DFT results

formula & system & theory & remark & result \\
\hline
β-Si3N4(0001) with 6.0 NH2 and 6.0 NH per nm² & band of the N-H stretch of hydrogen-bonded NH bonded to two Si (the higher in wavenumber of 2 such; one mode per cell) at the reacting site after the step N-H* + SiMe3Cl → N-SiMe2Cl* + CH4, 1.5 nm² cell & rev-vdW-DF2 & the product may have lower forms & mean length of the bonds involved in the stretch 1.037 Å \\
Si(110), with one H on each top Si atom & band of the symmetric Hf-Cl stretch of Cl bonded to Hf (one mode per cell) at the reacting site after the step Si-H* + HfCl4 → Si-HfCl3* + HCl, 1.3 nm² cell & r2SCAN+rVV10 & the product may have lower forms & mean length of the bonds involved in the stretch 2.303 Å; longitudinal interatomic force constant (Cartesian IFC) of the bond 16.1 eV/Å² \\
alpha-cristobalite SiO$_2$ (101) surface carrying 4.9 × 10¹⁴ single silanols/cm² & band of the antisymmetric C-H stretch of CH3 bonded to N (the higher in wavenumber of 2 such; one mode per cell) at the reacting site after the step O-Hf(C5H5)(NMe2)2* → O-HfH(C5H5)(NMe2)* + MeN=CH2 (earlier: HfCp(NMe2)3 binds at O-H and loses NMe2 as HNMe2), in-plane cell area of 1.6 nm² & rev-vdW-DF2 & the product may have lower forms & mean length of the bonds involved in the stretch 1.099 Å \\
diamond(111), with one H on each top C atom & band of the symmetric Hf-Cl stretch of Cl bonded to Hf (one mode per cell) at the reacting site after the step C-H* + HfCl4 → C-HfCl3* + HCl, 0.9 nm² cell & DFT-PBEsol & the product may have lower forms & mean length of the bonds involved in the stretch 2.316 Å \\
OH-covered monoclinic HfO$_2$($\bar{1}$11) (2.3 terminal OH nm⁻², 2.3 bridging OH nm⁻²) & band of the Hf-O stretch of OH bonded to two Hf (mixed with the skeletal bend at Hf bonded to three Cl and three O; one mode per cell) at the reacting site before the step O-HfCl3* + H2O → O-HfCl2(OH)* + HCl (earlier: HfCl4 binds at O-H and loses Cl as HCl), in-plane cell area of 1.3 nm² & r2SCAN+rVV10 & - & mean length of the bonds involved in the stretch 2.146 Å; longitudinal interatomic force constant (Cartesian IFC) of the bond 6.4 eV/Å² \\
hydroxylated α-Al$_2$O$_3$(0001) with a bridging OH density of 15.3 nm⁻² & band of the Si-H stretch of SiH2 bonded to Cl and O (2 modes per cell) at the reacting site after the step O-H* + SiH2Cl2 → O-SiH2Cl* + HCl, in-plane cell area of 1.4 nm² & rev-vdW-DF2 & the product may have lower forms & mean length of the bonds involved in the stretch 1.489 Å \\